DFT (r2SCAN) predicts that Ca3La2Ru2 (C2/m, no. 12) has a plasma frequency of 2.54 eV, a √⟨v_F²⟩ of 3.36 ×10⁵ m/s, an electrical resistivity times electron MFP of 27.9 ×10⁻¹⁶ Ω m², a ħω_p,min of 1.96 eV, a max. plasma freq. of 2.90 eV and an electrical resistivity times electron mean free path (ρ·λ) for transport along the best axis of 20.7 ×10⁻¹⁶ Ω m². DFT (r2SCAN) gives Sr2CrPt3As4 (P-4m2) a plasma frequency of 2.64 eV, a √⟨v_F²⟩ of 4.44 ×10⁵ m/s, an electrical resistivity times electron MFP of 34.5 ×10⁻¹⁶ Ω m², a ħω_p,min of 1.91 eV, a max. plasma freq. of 2.94 eV and an electrical resistivity times electron mean free path (ρ·λ) for transport along the best axis of 27.9 ×10⁻¹⁶ Ω m². DFT (r2SCAN) gives Y2Al2GeSi (Amm2, no. 38) a plasma frequency of 4.17 eV, a √⟨v_F²⟩ of 6.93 ×10⁵ m/s, an electrical resistivity times electron MFP of 20.6 ×10⁻¹⁶ Ω m², a ħω_p,min of 3.21 eV, a max. plasma freq. of 4.87 eV and an electrical resistivity times electron mean free path (ρ·λ) for transport along the best axis of 14.2 ×10⁻¹⁶ Ω m². DFT (r2SCAN) gives Pt5AgZn6 (Cmmm) a plasma frequency of 6.84 eV, a √⟨v_F²⟩ of 11.0 ×10⁵ m/s, an electrical resistivity times electron MFP of 12.2 ×10⁻¹⁶ Ω m², a ħω_p,min of 5.94 eV, a max. plasma freq. of 8.28 eV and an electrical resistivity times electron mean free path (ρ·λ) for transport along the best axis of 8.51 ×10⁻¹⁶ Ω m². r2SCAN+rVV10 predicts that TiSe (P21/m) has a plasma frequency of 2.27 eV, a √⟨v_F²⟩ of 2.82 ×10⁵ m/s, an electrical resistivity times electron MFP of 31.1 ×10⁻¹⁶ Ω m², a ħω_p,min of 1.40 eV, a max. plasma freq. of 2.60 eV and an electrical resistivity times electron mean free path (ρ·λ) for transport along the best axis of 23.1 ×10⁻¹⁶ Ω m². DFT (r2SCAN) predicts that Sc6Rh2Al (Immm, no. 71) has a plasma frequency of 1.52 eV, a √⟨v_F²⟩ of 1.34 ×10⁵ m/s, an electrical resistivity times electron MFP of 32.2 ×10⁻¹⁶ Ω m², a ħω_p,min of 1.27 eV, a max. plasma freq. of 1.78 eV and an electrical resistivity times electron mean free path (ρ·λ) for transport along the best axis of 23.5 ×10⁻¹⁶ Ω m². DFT (r2SCAN) predicts that Pd7Au5 (C2/m) has a plasma frequency of 4.63 eV, a √⟨v_F²⟩ of 3.53 ×10⁵ m/s, an electrical resistivity times electron MFP of 10.7 ×10⁻¹⁶ Ω m², a ħω_p,min of 3.62 eV, a max. plasma freq. of 5.36 eV and an electrical resistivity times electron mean free path (ρ·λ) for transport along the best axis of 7.22 ×10⁻¹⁶ Ω m². DFT (r2SCAN) gives Mg2Ir (I4/mmm, no. 139) a plasma frequency of 5.20 eV, a √⟨v_F²⟩ of 7.73 ×10⁵ m/s, an electrical resistivity times electron MFP of 14.3 ×10⁻¹⁶ Ω m², a ħω_p,min of 4.71 eV, a max. plasma freq. of 6.07 eV and an electrical resistivity times electron mean free path (ρ·λ) for transport along the best axis of 11.6 ×10⁻¹⁶ Ω m². DFT (r2SCAN) predicts that Pd6BiSb2 (P-62m, no. 189) has a plasma frequency of 5.27 eV, a √⟨v_F²⟩ of 5.39 ×10⁵ m/s, an electrical resistivity times electron MFP of 11.7 ×10⁻¹⁶ Ω m², a ħω_p,min of 4.54 eV, a max. plasma freq. of 5.60 eV and an electrical resistivity times electron mean free path (ρ·λ) for transport along the best axis of 10.9 ×10⁻¹⁶ Ω m². DFT (r2SCAN) gives YAu3 (P6_3/mmc, no. 194) a plasma frequency of 5.46 eV, a √⟨v_F²⟩ of 8.10 ×10⁵ m/s, an electrical resistivity times electron MFP of 14.0 ×10⁻¹⁶ Ω m², a ħω_p,min of 5.03 eV, a max. plasma freq. of 5.66 eV and an electrical resistivity times electron mean free path (ρ·λ) for transport along the best axis of 13.1 ×10⁻¹⁶ Ω m². DFT (r2SCAN) predicts that Mg2Co (I4/mcm) has a plasma frequency of 4.79 eV, a √⟨v_F²⟩ of 5.96 ×10⁵ m/s, an electrical resistivity times electron MFP of 16.8 ×10⁻¹⁶ Ω m², a ħω_p,min of 4.73 eV, a max. plasma freq. of 4.92 eV and an electrical resistivity times electron mean free path (ρ·λ) for transport along the best axis of 14.7 ×10⁻¹⁶ Ω m². DFT (r2SCAN) predicts that HoMn2 (Fd-3m, no. 227) has a plasma frequency of 1.29 eV, a √⟨v_F²⟩ of 1.54 ×10⁵ m/s and an electrical resistivity times electron MFP of 48.7 ×10⁻¹⁶ Ω m². DFT (r2SCAN) predicts that NiCuAu4 (C2/m, no. 12) has a plasma frequency of 6.44 eV, a √⟨v_F²⟩ of 8.28 ×10⁵ m/s, an electrical resistivity times electron MFP of 10.9 ×10⁻¹⁶ Ω m², a ħω_p,min of 5.96 eV, a max. plasma freq. of 6.96 eV and an electrical resistivity times electron mean free path (ρ·λ) for transport along the best axis of 9.92 ×10⁻¹⁶ Ω m². DFT (r2SCAN) gives WNiP2 (P6_3/mmc, no. 194) a plasma frequency of 3.50 eV, a √⟨v_F²⟩ of 5.18 ×10⁵ m/s, an electrical resistivity times electron MFP of 21.1 ×10⁻¹⁶ Ω m², a ħω_p,min of 3.42 eV, a max. plasma freq. of 3.65 eV and an electrical resistivity times electron mean free path (ρ·λ) for transport along the best axis of 20.0 ×10⁻¹⁶ Ω m². DFT (r2SCAN) gives MgIn12Ga6 (R-3, no. 148) a plasma frequency of 5.27 eV, a √⟨v_F²⟩ of 7.62 ×10⁵ m/s, an electrical resistivity times electron MFP of 14.5 ×10⁻¹⁶ Ω m², a ħω_p,min of 5.11 eV, a max. plasma freq. of 5.57 eV and an electrical resistivity times electron mean free path (ρ·λ) for transport along the best axis of 13.0 ×10⁻¹⁶ Ω m². DFT (r2SCAN) predicts that CaPd (Pnma) has a plasma frequency of 2.33 eV, a √⟨v_F²⟩ of 3.64 ×10⁵ m/s, an electrical resistivity times electron MFP of 38.3 ×10⁻¹⁶ Ω m², a ħω_p,min of 2.20 eV, a max. plasma freq. of 2.49 eV and an electrical resistivity times electron mean free path (ρ·λ) for transport along the best axis of 35.0 ×10⁻¹⁶ Ω m².